Calculated properties

Compound, Method, Remark, Result
"R-3m PdCoO2(0001) on P63/mmc Sc2O2S(0001), fit 2", r2SCAN+rVV10, this method failed a lab check: work of separation, work of interfacial separation 2.04 J m-2
BaO(100) deposited on SrTiN2(001), r2SCAN+rVV10, -, work of interfacial separation 1.41 J m-2; shortest distance across the interface 2.55 angstrom; interface dipole (ID) -0.444 eV
SnS2(0001) deposited on cubic ZrO2(111), r2SCAN+rVV10, -, work of interfacial separation 0.451 J m-2; shortest distance across the interface 3.23 angstrom; interface dipole (ID) -0.464 eV